| crystal | symmetry | method | result |
|---|---|---|---|
| Ca2Pd3ZnSi4 | No. 115 | r²SCAN | elastic modulus c11 164 GPa; elastic modulus c12 56.2 GPa; elastic modulus c13 91.1 GPa; elastic modulus c33 167 GPa; elastic modulus c44 41.7 GPa; elastic modulus c66 27.4 GPa |
| C23H12OS2 | C2 | HSE06 | calculated energy band gap 1.3 eV |
| HfCoAl4 | Pmma | r²SCAN | Hf 5d orbital occupancy per atom 3.2; normalized first moment of the occupied Hf 5d projected density of states about EF -2.59 eV; Co 3d orbital occupancy per atom 8.1; normalized first moment of the occupied Co 3d projected density of states about EF -2.30 eV; Al 3p orbital occupancy per atom 2.2; normalized first moment of the occupied Al 3p projected density of states about EF -4.26 eV |
| BiSbTeSe2 | R3m | r2SCAN+rVV10 | electron band mass 0.25 m0 |
| Sc3MgGa2 | No. 123 | r²SCAN | interband contribution to ε2 at 3 eV 13; interband contribution to ε2 at 5 eV 8.8 |
| Mg3In3Sn2 | No. 47 | r²SCAN | Sn-site Vzz 9.93 ×10²¹ V/m²; EFG asymmetry parameter η at the Sn site 0.91 |
| NaSr2AcS4 | No. 10 | r2SCAN+rVV10 | [101]-direction electron mass 0.35 m0; me* along b 0.35 m0; [10−1]-direction electron mass 2.9 m0 |
| TlMn3(BO3)4 | No. 5 | HSE06 | calculated energy band gap 1.9 eV |